DFT results

Within vdW-DF-C09, hexagonal InNbC2 [P6_3mc] (+2.4% biaxial strain parallel to (11-20), zero out-of-plane strain) is found to have a theoretical bandgap energy of 0.46 eV.